Calculated properties

Ru(0001) (clean surface), reaction CoCp(CO)2 → Co(C5H5)(CO)* + CO* (CoCp(CO)2 = dicarbonyl(cyclopentadienyl)cobalt) at a full inhibitor layer of bis(dimethylamino)dimethylsilane (bound by SiMe2(NMe2)2 → SiC6H17N2* + ½ H2; 1.9 per nm²), less one molecule per cell,, 10 Pa gas pressure, 1.57 nm² cell by transition-state theory on optB88-vdW//r2SCAN+rVV10 (remark: not checked against measurements; from a constrained structure, not a true saddle; with estimated vibrations) -> log10 of the rate constant of the reverse reaction in s⁻¹ at 250 °C 8.4, base-10 logarithm of the per-site forward rate in s⁻¹ at 250 °C, assuming no reverse reaction 4.2
initially clean TiN(100) surface with O added to a coverage of 2.8 × 10¹⁴ cm⁻², recoil ejection of TiO from the surface, single trajectory, recoil energy 7.482 eV, whole TiO group kicked along the outward surface normal, 5 Ti–N bonds to the surface, group's Ti atom 1.65 Å below the topmost atom, 0.71 nm² cell, 0 K by r2SCAN molecular dynamics -> attractive force drawing TiO back to the surface after 12.71 fs 3.62 eV/Å, attractive force drawing TiO back to the surface after 23.52 fs 4.15 eV/Å, attractive force drawing TiO back to the surface after 39.5 fs 3.29 eV/Å, attractive force drawing TiO back to the surface after 59.15 fs 1.95 eV/Å, attractive force drawing TiO back to the surface after 90.02 fs 0.96 eV/Å, attractive force drawing TiO back to the surface after 132.13 fs 0.47 eV/Å